First-principles data

Tb2Zn3Ge5 in #6, (1 0 1) face / r2SCAN / surface energy: 0.71 J/m²
K2MgPb in #63, (3 1 0) face / r2SCAN / surface energy: 0.34 J/m²
NaFeO2 in Fdd2, (210) surface / r2SCAN (remark: perhaps lowered by a distortion) / surface energy: 0.85 J/m²
Cs2MgTe2 in #72, (1 1 0) face / r²SCAN+rVV10 / surface energy: 0.23 J/m²
SnNb2SbO7F in #4, (1 0 0) face / r2SCAN (remark: perhaps lowered by a distortion) / surface energy: 0.67 J/m²
Cd3NiCr8S16 in #186, (10-10) face / r2SCAN / surface energy: 0.95 J/m²
V5Fe10Ga4Ge in #87, (1 1 2) face / r2SCAN / surface energy: 2.48 J/m²
NaClF2 in R-3m, (11-20) surface / r2SCAN / surface energy: 0.22 J/m²
RbCdInBi2 in #11, (0 1 1) face / r²SCAN+rVV10 / surface energy: 0.40 J/m²
Ti2CuZn3 in #194, (20-21) face / r2SCAN / surface energy: 1.77 J/m²
MnZn2 in I4/mmm, (001) surface / r2SCAN / surface energy: 1.26 J/m²
ZrTi3Mn4Fe4 in #115, (1 0 3) face / r2SCAN / surface energy: 2.26 J/m²
Nb6Mn6ZnGaSi4 in #189, (0001) face / r2SCAN / surface energy: 2.32 J/m²
Mg2AsBr in #122, (1 0 0) face / r2SCAN / surface energy: 0.46 J/m²
A15 Nb3Te, (3 1 0) face / r2SCAN / surface energy: 1.93 J/m²
ScCoPdSn in #129, (1 1 3) face / r2SCAN / surface energy: 1.54 J/m²
MnCr2VTe6 in I41/amd, (101) surface / r2SCAN / surface energy: 0.44 J/m²
K5Ag8TbF32 in #89, (1 0 1) face / r2SCAN (remark: perhaps lowered by a distortion) / surface energy: 0.32 J/m²
Ti4FeCoPd3Sn4 in P42mc, (101) surface / r2SCAN / surface energy: 1.66 J/m²
Cd2PF in #141, (1 0 1) face / r²SCAN+rVV10 (remark: perhaps lowered by a distortion) / surface energy: 0.56 J/m²
CaScCCl in P63mc, (0001) surface / r2SCAN (remark: may be polar) / surface energy: 0.63 J/m²
Fe2GeO5 in #58, (1 1 0) face / r2SCAN / surface energy: 0.64 J/m²
YCo in P63/mmc, (0001) surface / r2SCAN / surface energy: 1.42 J/m²
K3SnTe3 in #12, (0 1 0) face, differently terminated / r2SCAN (remark: perhaps lowered by a distortion) / surface energy: 0.32 J/m²
InSn2Sb in Pmmn, (101) surface / r²SCAN+rVV10 / surface energy: 0.69 J/m²
BaAl2I8 in #118, (2 1 2) face / r2SCAN (remark: perhaps lowered by a distortion) / surface energy: 0.09 J/m²
TiH in Fm-3m, (110) surface / r2SCAN / surface energy: 1.94 J/m²
ScNiCuAl in #216, (3 3 1) face, spin polarisation off / r2SCAN / surface energy: 1.67 J/m²
CoB in #166, (01-18) face, spin polarisation off / r2SCAN / surface energy: 2.41 J/m²
Ti2BC in #63, (0 1 0) face / r2SCAN / surface energy: 2.27 J/m²
Hf3PtC2 in C2/m, (110) surface / r2SCAN / surface energy: 1.89 J/m²
MoN2 in #187, (0001) face / r2SCAN / surface energy: 2.05 J/m²